DFT results

## trigonal W₂PtCo₂Si₄ (P3m1)
TASK results
density of states within about 0.2 eV of the Fermi level: 0.479 states/eV per atom

## rhombohedral CdSc₂SnO₆ (R3), on the lattice of MgSc2SnO6
GW (G0W0@r2SCAN) results
calculated band gap: 4.82 eV

## tetragonal FeTi₂Ga₂ (P4/mbm)
rSCAN results
density of states within about 0.2 eV of the Fermi level: 0.591 states/eV per atom
spin polarisation near the Fermi level: 8.12 %
largest spin moment on one atom: 2.654 μB

## tetragonal In₂CuO₄ (I4/mmm)
DFT-PBEsol results
density of states within about 0.2 eV of the Fermi level: 0.105 states/eV per atom

## hexagonal Hf₃Pt₂NiAl₃ (P6̄2m), +0.8% uniaxial strain along [0001]
DFT (LDA) results
volume: 16.1 Å³ per atom

## Cd7HgSe7Te (P3m1)
PET-OMat-S (machine-learned potential) results
bulk modulus: 42 GPa

## monoclinic ZrSnSe₄ (P2/m)
r2SCAN+rVV10 results
density of states within about 0.2 eV of the Fermi level: 0.171 states/eV per atom

## tetragonal ScSnN₂ (P4/mmm)
WC results
density of states within about 0.2 eV of the Fermi level: 0.300 states/eV per atom
mean Fermi velocity: 7.265 10⁵ m/s

## rhombohedral TiW₂Mo₄Al (R3m), +2% uniaxial strain along [0001]
PET-OMat-S (machine-learned potential) results
energy relative to the unstrained cell: 4.307 meV/atom
uniaxial stress, positive in tension: 4.287 GPa

## orthorhombic Sc₃Hf₂ZrIr₆ (Cmmm)
DFT-r2SCAN results
density of states within about 0.4 eV of the Fermi level: 0.507 states/eV per atom

## tetragonal Fe₄RhPd₃ (P4/mmm)
PBEsol+DMFT results
largest lasting moment of a d shell in the paramagnet: 2.828 μB
largest instantaneous moment of a d shell: 2.956 μB

## triclinic C₉F₅N (P1̄)
DFT-r2SCAN results
mean electronic relative permittivity: 2.649
long-wavelength refractive index (mean over directions): 1.628

## Nb2AuAl (I4/mmm)
DFT-r2SCAN results
density: 10.14 g/cm³
mean distance to the nearest neighbour: 2.754 Å
lattice constant a: 3.895 Å
lattice constant c: 8.847 Å
mean distance from the Nb site to its 12 nearest neighbours: 2.883 Å

## triclinic Cr₄Al₁₁ (P1̄), at 12 GPa
DFT-r2SCAN results
remark: doubtful: the cells may differ in a second way, such as a distortion that only some of them made, so their differences needn't come from the stated change
longest distance from Cr to its first shell of neighbours: 2.818 Å
change in volume: -9.464 %

## hexagonal Ag₂PbSiO₄ (P6̄m2)
DFT-PBEsol results
volume: 15.2 Å³ per atom

## rhombohedral VTi₅Al₂ (R3̄m)
HISS results
net magnetic moment: 0.54 μB per atom